Within r²SCAN, the (010) surface plane of Fe2B (diiron boride) (Fddd) (Fe-terminated, with Fe2B2 beneath) is found to have an atom-projected moment m of the Fe atoms closest to the surface of 2.92 μB.
Within r2SCAN+rVV10, the As–Zn antisite pair in As4 Ba3 Zn2 (C2/m) (charge: 0) is found to have an E_f (close antisite pair) of 2.50 eV.